DFT results

lithium tetrachloroaurate (LiAuCl4) [C2/c] by r2SCAN+rVV10 -> formation energy from the elements -1.1 eV atom⁻¹
ordered MgI0.5Br1.5 [P-3m1] by r2SCAN+rVV10 -> formation energy from the elements -1.6 eV atom⁻¹
Ni3Cu [R-3m] by DFT-r2SCAN -> formation energy from the elements 0.0 eV atom⁻¹
BaV2P2 [I4/mmm] by DFT-r2SCAN -> formation energy from the elements -1.0 eV atom⁻¹
Bi2Se4Cl7 [P-1] by r2SCAN+rVV10 -> formation energy from the elements -0.8 eV atom⁻¹
Sc6NiRu5 [Immm] by DFT-r2SCAN -> formation energy from the elements -0.6 eV atom⁻¹
CaTiWO6 [P-31c] by DFT-r2SCAN -> formation energy from the elements -3.0 eV atom⁻¹
Cr2S2ICl [Pmm2] by r2SCAN+rVV10 -> formation energy from the elements -1.1 eV atom⁻¹
Ac2UO6 [Immm] by DFT-r2SCAN -> formation energy from the elements -3.6 eV atom⁻¹
ordered CaIn0.8Al0.2 [P4/mmm] by DFT-r2SCAN -> formation energy from the elements -0.5 eV atom⁻¹
CsYbAlTe3 [Cmcm] by r2SCAN+rVV10 -> formation energy from the elements -1.3 eV atom⁻¹
K2NaH3 [P-3m1] by DFT-r2SCAN -> formation energy from the elements -0.3 eV atom⁻¹
Ca3Rh2H [C2/c] by DFT-r2SCAN -> formation energy from the elements -0.5 eV atom⁻¹
La8RuRh5 [I-4] by DFT-r2SCAN -> formation energy from the elements -0.6 eV atom⁻¹
TlAgHfSeS2 [P2_1/m] by DFT-r2SCAN -> formation energy from the elements -1.0 eV atom⁻¹
Y3Cu2CmO8 [P4mm] by DFT-r2SCAN -> formation energy from the elements -2.9 eV atom⁻¹
Sc2Pt3Cu3 [Pmmm] by DFT-r2SCAN -> formation energy from the elements -0.7 eV atom⁻¹
K2Sc2SnSe6 [C2/m] by r2SCAN+rVV10 -> formation energy from the elements -1.5 eV atom⁻¹
K4Mn3F10 [I4/mmm] by r2SCAN+U -> formation energy from the elements -3.0 eV atom⁻¹
Ca6V2N6H [R-3] by DFT-r2SCAN -> formation energy from the elements -1.2 eV atom⁻¹
GdRhBr6 [C2] by r2SCAN+rVV10 -> formation energy from the elements -1.3 eV atom⁻¹
LaIr2SnSb [P4/nmm] by DFT-r2SCAN -> formation energy from the elements -0.7 eV atom⁻¹
Ag2RhBr6 [P-31m] by r2SCAN+rVV10 -> formation energy from the elements -0.4 eV atom⁻¹
Mn3Pd20P6 [Fm-3m] by DFT-r2SCAN -> formation energy from the elements -0.5 eV atom⁻¹
MgNbRh2 [Fm-3m] by DFT-r2SCAN -> formation energy from the elements -0.5 eV atom⁻¹
C15H21BrO [P2_1] by r2SCAN+rVV10 -> formation energy from the elements -0.1 eV atom⁻¹
CsLi2TcBr8 [P-1] by r2SCAN+rVV10 -> formation energy from the elements -1.1 eV atom⁻¹
ZrNiAuAl [P6_3mc] by DFT-r2SCAN -> formation energy from the elements -0.6 eV atom⁻¹
Ta10Ga6N [P-31m] by DFT-r2SCAN -> formation energy from the elements -0.5 eV atom⁻¹
Ag2NiFeF7 [Imma] by r2SCAN+U -> formation energy from the elements -2.0 eV atom⁻¹
Sc3IrCu2Al3 [P-62m] by DFT-r2SCAN -> formation energy from the elements -0.6 eV atom⁻¹
Hg3MoF6 [C2/m] by r2SCAN+U+rVV10 -> formation energy from the elements -1.9 eV atom⁻¹